DFT results

r²SCAN on r²SCAN+rVV10 geometries run on bare Ta(110), surface Ta atom (bonded to H and 10 Ta, and to N and Si of the adsorbate; 0.2 Å above the adsorbate-free surface's top heavy atom) beside reacted trisilylamine (split into H3NSi3 (on Ta) and 6 × H (on Ta)), coverage 0.81 per nm² (remark: other products may be lower) finished: Bader charge of Ta (ground state) = 0.57 e, Bader charge of Ta (with the core hole, counting its charge) = -0.15 e